PBEsol gives the Cd-Rh-Ni-Sn compound CdRhNiSn (F4̄3m, #216) (remark: without LO-TO splitting) a highest optical phonon frequency at Γ of 184 cm^-1.
PBEsol predicts that Ga₆InAs₅Sb₂ (Imm2, #44) (at a pressure of 3 GPa) (remark: without LO-TO splitting) has a highest optical phonon frequency at Γ of 271 cm^-1.
PET-OMat-S (machine-learned potential) predicts that the Ta-Nb-Co-Cu compound TaNbCo₃Cu (R3m, #160) (+1.5% equibiaxial strain in (0001)) (remark: without LO-TO splitting) has a highest optical phonon frequency at Γ of 372 cm^-1.
MACE-MPA-0 (machine-learned potential) gives the Y-Au-Sn compound Y₂Au₂Sn (Immm, #71) (constrained to the Y₂Pt₂Sn lattice) (remark: without LO-TO splitting) a highest optical phonon frequency at Γ of 188 cm^-1.